First-principles data

Task: estimate the PBEsol result for a single Ru adatom at a densely packed step edge of Ta(110).
Answer: E_step − E_terrace (adatom at the lower step edge) -0.828 eV